Calculated properties

HSE06 run on monoclinic Ba₃SrCu₂Si₄O₁₄ (space group Cm) finished: ρ_calc = 4.461 g/cc, average distance from each atom to its closest neighbor = 1.813 Å, unit-cell edge length a = 11.63 Å, cell length b = 11.77 Å, unit-cell parameter c = 5.238 Å, lattice angle β of the conventional cell = 90.35 °
r²SCAN run on CuAg5As2S8 (space group C2) finished: ρ_calc = 4.816 g/cc, average distance from each atom to its closest neighbor = 2.312 Å, unit-cell edge length a = 8.074 Å, cell length b = 10.68 Å, unit-cell parameter c = 8.070 Å, lattice angle β of the conventional cell = 90.06 °
r²SCAN run on orthorhombic ScHfZrTi₅ (space group Amm2) finished: ρ_calc = 5.915 g/cc, average distance from each atom to its closest neighbor = 2.945 Å, unit-cell edge length a = 4.773 Å, cell length b = 6.144 Å, unit-cell parameter c = 10.61 Å, average distance between Zr and its 12 nearest neighbours = 3.036 Å
r²SCAN run on Sn2SiGeN4 (space group Cm) finished: ρ_calc = 6.171 g/cc, average distance from each atom to its closest neighbor = 1.889 Å, unit-cell edge length a = 9.074 Å, cell length b = 5.579 Å, unit-cell parameter c = 4.997 Å, lattice angle β of the conventional cell = 123.0 °